rev-vdW-DF2 run on the reaction COOH* → CO2* + H* on Ir(100) finished: stretched O-H bond length in the TS geometry (bond breaking) = 1.38 Å, magnitude of the imaginary frequency at the transition state in the rigid-slab approximation = 1206 cm^-1, total net Bader charge of the adsorbed species in the TS geometry = -0.37 e, zero-point vibrational energy correction to the forward reaction barrier = -0.21 eV
rev-vdW-DF2 run on the reaction H2O2* + Cl* → OOH* + HCl* on Mo(110) precovered with 8.9 Cl per nm², 1.12 nm² cell (remark: the saddle has no imaginary mode on a rigid slab; the layer rearranges into a higher form than its reference, and a lower one may exist; a reactant or product has no intact minimum) finished: stretched O-H bond length in the TS geometry (bond breaking) = 1.09 Å, d(H–Cl) at the transition state for the incipient bond = 1.67 Å, total net Bader charge of the adsorbed species in the TS geometry = -0.70 e, zero-point vibrational energy correction to the forward reaction barrier = -0.07 eV